DFT results

[HSE06] LaFeF6 [Fm-3m], (001) surface, 8.5 Å film: magnetic moment = 0.62 μ_B/atom
[PBEsol] MgO5V2 [Cmcm]: magnetic moment = 0.25 μ_B/atom
[HSE06] Co2LaP2 [P4/nmm], (100) facet, d_slab = 4.0 Å: magnetic moment = 0.73 μ_B/atom
[PBEsol] Mg13Mn [C2/m] (remark: not the ground state): magnetic moment = 0.21 μ_B/atom
[MS-PBEl] Cl6KV2 [P-31m]: magnetic moment = 0.56 μ_B/atom
[r2SCAN] NiPd5 [P4/mmm], (101) facet, d_slab = 10.6 Å: magnetic moment = 0.48 μ_B/atom
[SCAN+rVV10] perovskite CrErO3: magnetic moment = 1.20 μ_B/atom
[PBEsol+SOC] CrPd3Ti4 [P4/mmm], (110) facet, d_slab = 4.1 Å: magnetic moment = 0.14 μ_B/atom
[r2SCAN+rVV10] Al2Co5Ti3 [P4/mmm], (110) facet, d_slab = 4.1 Å (remark: doubtful): magnetic moment = 0.24 μ_B/atom
[PBEsol+SOC] PuPd2Si2 [I4/mmm] (remark: not the ground state): magnetic moment = 0.93 μ_B/atom
[HSE06] CoPt, (001)-oriented film, about 7 Å thick, with rhodium in place of the outermost platinum (remark: doubtful): magnetic moment = 1.58 μ_B/atom
[PBEsol] L12 FePd3 [Pm-3m], (311) facet, d_slab = 6.9 Å: magnetic moment = 1.06 μ_B/atom
[r2SCAN+rVV10] CoMnO4 [Imma], (110) facet, d_slab = 4.0 Å (remark: doubtful: the run may have ended in a false, metastable or unconverged electronic or spin state): magnetic moment = 0.67 μ_B/atom
[HSE06] hexagonal FeGe: magnetic moment = 1.20 μ_B/atom; vs observed: FeGe (B20, P213): saturation moment per atom = 0.5 μB (bulk, field-saturated helimagnet)
[r2SCAN] FeHf3Mn2 [P4/mmm], (110) facet, d_slab = 8.8 Å: magnetic moment = 0.69 μ_B/atom
[mBEEF] NaLiMgCoF6 [R3] (remark: doubtful: the cell isn't fully relaxed): magnetic moment = 0.30 μ_B/atom
[r2SCAN] AlNiPdRh [F-43m]: magnetic moment = 0.26 μ_B/atom
[WC] Al4Co3Mn [P4/mmm], (110) facet, d_slab = 6.0 Å: magnetic moment = 0.38 μ_B/atom
[HSE06] CsCuF3 [P4/mbm], (101) facet, d_slab = 8.4 Å: magnetic moment = 0.20 μ_B/atom
[PBEsol+SOC] Ca2MnN3 [P-1], (001) facet, d_slab = 5.8 Å: magnetic moment = 0.17 μ_B/atom
[PBEsol] FeNbRu2 [P4/mmm], (110) facet, d_slab = 6.6 Å: magnetic moment = 0.83 μ_B/atom
[PBEsol] CrLiSe2 [P-3m1], (10-10) facet, d_slab = 9.5 Å: magnetic moment = 0.75 μ_B/atom
[r2SCAN] Co5Cr3 [Cmmm] (remark: doubtful): magnetic moment = 0.57 μ_B/atom
[optB86b-vdW] Br4Cl2ReTl2 [C2/m], (110) facet, d_slab = 11.5 Å (remark: not the ground state): magnetic moment = 0.33 μ_B/atom
[r2SCAN+D3(BJ)] Hf3VSe6Te2 [Pm], sheet, 2 layers: magnetic moment = 0.11 μ_B/atom
[SOGGA] BGeMn6Si [P-6]: magnetic moment = 0.80 μ_B/atom
[HSEsol] BaCrO4Sr [P21/m], (110) facet, d_slab = 8.0 Å: magnetic moment = 0.29 μ_B/atom
[PBEsol+U] GdSi [Pnma], (010) facet, d_slab = 5.8 Å: magnetic moment = 3.71 μ_B/atom
[LDA] CrIr2Rh [I4/mmm], (100) facet, d_slab = 3.8 Å (remark: doubtful): magnetic moment = 0.00 μ_B/atom
[HSE06] CoPt2 [P-62m], (10-10) facet, d_slab = 12.6 Å: magnetic moment = 1.00 μ_B/atom
[PBEsol] Heusler GaMnRu2 [Fm-3m], (110) facet, d_slab = 4.2 Å (remark: not the ground state): magnetic moment = 0.50 μ_B/atom
[r2SCAN] Co3FeSc4, (100)-oriented film, approximately 9 Å thick, {110} in cubic notation, with iridium replacing the outermost cobalt: magnetic moment = 0.29 μ_B/atom